{"formula": "mullite-type Bi2Fe4O9", "case": "Zn substitutional on Bi (ZnBi), 1 in every 4 substituted", "xc": "r2SCAN meta-GGA", "remark": "not the ground state", "unit cell dimension a [Å]": 8.079, "b [Å]": 8.352, "unit-cell edge length c [Å]": 6.054, "avg. dopant–NN distance (4 neighbors) [Å]": 2.055, "ΔV_atom/V_atom [%]": -0.742}
{"formula": "Rb2SrSn2Se4", "sg": "#12", "case": "I substitutional on Se (ISe) (7-fold site), 1 in every 12 substituted", "xc": "r2SCAN meta-GGA", "unit cell dimension a [Å]": 18.27, "b [Å]": 4.262, "unit-cell edge length c [Å]": 8.890, "average distance from the dopant atom to the nearest neighboring atom [Å]": 3.419, "ΔV_atom/V_atom [%]": 3.788}
{"formula": "PbCdZn6Se8", "sg": "#111", "xc": "r2SCAN meta-GGA", "unit cell dimension a [Å]": 5.872, "unit-cell edge length c [Å]": 11.75}
{"formula": "Mg2Ga", "sg": "P31c", "case": "Cd substituting for Ga (site 1 of 2), 1 in 18", "xc": "DFT (PBEsol)", "unit cell dimension a [Å]": 7.787, "unit-cell edge length c [Å]": 6.772, "avg. dopant–NN distance (9 neighbors) [Å]": 2.881, "ΔV_atom/V_atom [%]": 0.597}